{"formula": "CoPdSi4", "sg": "R-3m", "case": "-3% uniaxial strain along [0001], other dimensions held", "xc": "AM05", "remark": "doubtful: the average over energy may be far from the value at the Fermi level itself, and can even change the other way", "density of states within about 0.4 eV of the Fermi energy [states/eV per atom]": 0.210}